Computed values

When a neutral Sn self-interstitial (Sn_i) in SnO2 [Pbca, #61] (supercell of 48 atoms) is calculated with DFT (PBEsol), the maximum displacement of a host atom from its unrelaxed position is 0.684 Å. When neutral H in an interstitial position (H_i) in rhombohedral GaF3 (supercell of 32 atoms) is calculated with DFT (PBE), the maximum displacement of a host atom from its unrelaxed position is 0.352 Å. We ran DFT (PBE) on a neutral Mn interstitial in Rb3Mn2Cl7 [I4/mmm] (24-atom cell) and found that its maximum displacement of a host atom from its unrelaxed position is 1.179 Å. We ran DFT (PBEsol) on neutral Cu in an interstitial position (Cu_i) in In5Al2P7 [R3m, #160] (supercell of 42 atoms) and found that its maximum displacement of a host atom from its unrelaxed position is 0.109 Å.